DFT results

Bi-doped AlN (P63mc, 2.78% of N sites substituted, 1.3×10²¹ cm⁻³), periodic dopants in charge state q = 0, undoped lattice parameters from r2SCAN, w/o SOC by TASK on r²SCAN geometries (remark: not checked against measurements) => computed first moment of the Bi p gap-state energy referenced to the VBM 2.06 eV, computed lower edge of the Bi p gap level relative to the VBM 1.81 eV, computed Bi p gap-level top, E − E_V 2.46 eV, filling fraction of the gap level with Bi p character 100 %, percentage of the Bi p defect level within the gap projected onto Bi 46 %